Computed values

r2SCAN+rVV10 run on AlY4At5 in C2/m, #12 finished: plasma frequency = 1.90 eV, rms Fermi velocity = 3.51 ×10⁵ m/s, resistivity times mean free path = 50.3 ×10⁻¹⁶ Ω m², lowest plasma frequency = 0.74 eV, highest plasma frequency = 3.07 eV, resistivity times mean free path along best axis = 19.7 ×10⁻¹⁶ Ω m²
DFT (r2SCAN) run on Sr6CdHf(BO3)6 in R-3 finished: electron density of states mass = 0.64 m_e, effective density of conduction states at 300 K = 1.3e+19 per cm³, distance to the next conduction band = 0.56 eV, hole mass = 6.4 m_e, hole density of states mass = 9.0 m_e, effective density of valence states at 300 K = 6.8e+20 per cm³
DFT (r2SCAN) run on In2Ag5O6 in P-31m, #162 finished: interband ε2 (3 eV) = 3.1, interband ε2 (5 eV) = 3.6
r2SCAN+rVV10 run on NbCrSe4 in P-6m2, #187 finished: electrons per atom (filled shells, Cr 3d) = 4.9, band centre from the Fermi level (filled shells, Cr 3d) = -2.19 eV, electrons per atom (filled shells, Nb 4d) = 4.1, electrons per atom (filled shells, Se 4p) = 4.3, band centre from the Fermi level (filled shells, Se 4p) = -2.84 eV
r2SCAN+rVV10 run on AuYBaSeS2 in Cmcm, #63 finished: mean electron mass = 0.97 m_e
DFT (r2SCAN) run on Sr2Pd2Ge3 in Cmcm finished: absorption of a small sphere in water (400 to 700 nm) = 16 μm²/μm³, absorption of a small sphere in water (700 to 1350 nm) = 7.3 μm²/μm³
r2SCAN + SOC run on Nb6MnAl2 in P-62m finished: magnetic anisotropy constant = -0.18 MJ/m³, magnetic anisotropy energy = -0.18 meV per magnetic atom
DFT (r2SCAN) run on Nb5O12F in Pmma, #51 finished: field gradient Vzz (F) = 11.4 ×10²¹ V/m², field gradient's asymmetry (F) = 0.49